| Crystal | Symmetry | System | Method | Remark | Electron effective mass m* [m_e] |
|---|---|---|---|---|---|
| AlGaGe2S6 | P312 | - | r2SCAN+D3(BJ) | - | 0.23 |
| OPb | Pnma | 2D slab, number of layers: 1 | BEEF-vdW | - | 0.34 |
| NiO2 | P63mc | sheet, 3 layers | r2SCAN+D3(BJ) | - | 0.84 |
| BiCaClS<sub>2</sub> | C2/m | - | r2SCAN meta-GGA | - | 0.41 |
| Ca<sub>4</sub>Cl<sub>4</sub>OS<sub>3</sub> | C2 | - | r2SCAN+D3(BJ) | doubtful | 0.38 |
| Cd<sub>5</sub>HgMg<sub>2</sub>S<sub>8</sub> | Fmm2 | - | LAK | - | 0.21 |
| Bi<sub>2</sub>SSb<sub>2</sub>Te<sub>5</sub> | Cm | 2D slab, 2-layer | DFT-LDA | - | 0.09 |
| Be<sub>2</sub>CdHgTe<sub>4</sub> | I-42m | - | HSE06 hybrid DFT | - | 0.27 |
| CdCl<sub>6</sub>InTi | P312 | - | HSEsol | - | 2.22 |
| O<sub>6</sub>Ta<sub>2</sub>Zn | Imm2 | - | DFT (PBEsol) | doubtful | 0.79 |
| HfSSe<sub>3</sub>Zr | Cm | - | SCAN | doubtful | 0.53 |
| SnGeSi2O8 | P1 | - | r2SCAN meta-GGA | - | 0.60 |
| Cs6AgAu3I2 | C2 | - | HSE06 hybrid DFT | doubtful | 0.79 |
| AuHgS | C2/m | - | r2SCAN+rVV10 | - | 0.23 |
| F<sub>6</sub>HgPb<sub>2</sub> | Immm | - | r2SCAN meta-GGA | - | 1.11 |
| Ag<sub>2</sub>S<sub>3</sub>Te | Cc | - | DFT-LDA | - | 0.44 |